Calculated properties

r2SCAN with semicore states run on amorphous InGaZnO4 of low density (4.75 g/cm³), O atom (bonded to 1 Ga and 2 Zn at 1.81 to 1.93 Å), defect-free, quenched sample 8 (remark: such values missed their lab check; a learned potential made the glass) finished: C_Q(¹⁷O) = 5.25 MHz